{"compound": "ZnAl", "space_group": "R-3m", "method": "r2SCAN+D4", "density [g/cm³]": 5.10, "energy above competing phases [meV/atom]": 24, "states at Fermi level [per eV per atom]": 0.28}
{"compound": "Fe₅Ga₃Ge₂", "space_group": "Cmcm", "method": "r2SCAN meta-GGA", "density [g/cm³]": 7.64, "energy above competing phases [meV/atom]": 45, "cohesive energy [eV/atom]": 4.01, "states at Fermi level [per eV per atom]": 0.36}
{"compound": "defect chalcopyrite ZnIn₂Te₄", "method": "r2SCAN meta-GGA", "density [g/cm³]": 5.56, "energy above competing phases [meV/atom]": -15, "cohesive energy [eV/atom]": 2.69, "experiment": "density = 5.83 g/cm³ (defect chalcopyrite)"}
{"compound": "MgZnTeSe", "space_group": "P3m1", "method": "r2SCAN meta-GGA", "density [g/cm³]": 4.45, "energy above competing phases [meV/atom]": 28, "cohesive energy [eV/atom]": 2.99}
{"compound": "Ba₂Ag₂Te₃", "space_group": "C2/m", "method": "r2SCAN meta-GGA", "density [g/cm³]": 6.11, "energy above competing phases [meV/atom]": 33, "cohesive energy [eV/atom]": 3.61}
{"compound": "PbTi₃N₂", "space_group": "P6₃/mmc", "method": "r2SCAN meta-GGA", "density [g/cm³]": 7.96, "energy above competing phases [meV/atom]": 106, "cohesive energy [eV/atom]": 5.69, "states at Fermi level [per eV per atom]": 0.72}
{"compound": "LaCuSe₂", "space_group": "P2₁/c", "method": "r2SCAN meta-GGA", "density [g/cm³]": 6.40, "energy above competing phases [meV/atom]": -17, "cohesive energy [eV/atom]": 4.76, "experiment": "density = 6.65 g/cm³ (monoclinic, X-ray)"}
{"compound": "Sr₂TeBr₂", "space_group": "P3̄m1", "method": "r2SCAN+rVV10", "density [g/cm³]": 4.40, "energy above competing phases [meV/atom]": 29, "cohesive energy [eV/atom]": 4.11}
{"compound": "BeCdGe2P4", "space_group": "I-4", "method": "r2SCAN meta-GGA", "density [g/cm³]": 4.08, "energy above competing phases [meV/atom]": 44, "cohesive energy [eV/atom]": 3.48}
{"compound": "Sr2P2S6", "space_group": "R-3", "method": "r2SCAN+rVV10", "density [g/cm³]": 2.95, "energy above competing phases [meV/atom]": 101, "cohesive energy [eV/atom]": 4.18}
{"compound": "ErBiO₃", "space_group": "R3c", "method": "r2SCAN meta-GGA", "density [g/cm³]": 9.09, "energy above competing phases [meV/atom]": 43}
{"compound": "Zr₂Se₃", "space_group": "C2/m", "method": "r2SCAN meta-GGA", "density [g/cm³]": 5.99, "energy above competing phases [meV/atom]": 12, "cohesive energy [eV/atom]": 5.37, "states at Fermi level [per eV per atom]": 0.50}
{"compound": "W2Si", "space_group": "Fddd", "method": "optB86b-vdW", "density [g/cm³]": 15.11, "energy above competing phases [meV/atom]": 35, "states at Fermi level [per eV per atom]": 0.43}
{"compound": "NaBiTe₂", "space_group": "R3̄m", "method": "r2SCAN+rVV10", "density [g/cm³]": 6.27, "energy above competing phases [meV/atom]": -62, "cohesive energy [eV/atom]": 2.82}
{"compound": "NaPbF₃", "space_group": "Pna2₁", "method": "r2SCAN meta-GGA", "density [g/cm³]": 6.24, "cohesive energy [eV/atom]": 4.00}
{"compound": "Mn₂FeAl₃", "space_group": "P4/mmm", "system": "no spin", "method": "r2SCAN meta-GGA", "density [g/cm³]": 5.75, "cohesive energy [eV/atom]": 3.56, "states at Fermi level [per eV per atom]": 1.733}
{"compound": "LuMn₄Al₈", "space_group": "I4/mmm", "method": "r2SCAN meta-GGA", "density [g/cm³]": 5.13, "energy above competing phases [meV/atom]": -8, "cohesive energy [eV/atom]": 3.90, "states at Fermi level [per eV per atom]": 0.27}
{"compound": "rock-salt NbC", "method": "r2SCAN meta-GGA", "density [g/cm³]": 7.74, "energy above competing phases [meV/atom]": 5, "cohesive energy [eV/atom]": 7.65, "states at Fermi level [per eV per atom]": 0.35, "experiment": "density = 7.6 g/cm³ (rock-salt), cohesive energy = 8.16 eV per atom (NaCl type)"}
{"compound": "TiGeO₄", "space_group": "I4₁md", "method": "r2SCAN meta-GGA", "density [g/cm³]": 5.16, "energy above competing phases [meV/atom]": 49, "cohesive energy [eV/atom]": 5.82}
{"compound": "Mg₄Co₃Al₂Sn₃O₁₆", "space_group": "Cm", "method": "r2SCAN+U", "density [g/cm³]": 4.99, "energy above competing phases [meV/atom]": 136}
{"compound": "Ag₂CdSiSeS₃", "space_group": "Pc", "method": "r2SCAN+rVV10", "density [g/cm³]": 4.85, "energy above competing phases [meV/atom]": 12, "cohesive energy [eV/atom]": 3.58}
{"compound": "K₂Pd₃Se₄", "space_group": "Fddd", "method": "r2SCAN+rVV10", "density [g/cm³]": 5.30, "energy above competing phases [meV/atom]": -33, "cohesive energy [eV/atom]": 3.67}
{"compound": "CaSb₂", "space_group": "C2/m", "method": "r2SCAN+rVV10", "density [g/cm³]": 5.11, "energy above competing phases [meV/atom]": 102, "cohesive energy [eV/atom]": 3.23, "states at Fermi level [per eV per atom]": 0.32}
{"compound": "La₃ZnRhS₇", "space_group": "P6₃", "method": "r2SCAN meta-GGA", "density [g/cm³]": 4.84, "energy above competing phases [meV/atom]": 42, "cohesive energy [eV/atom]": 5.11}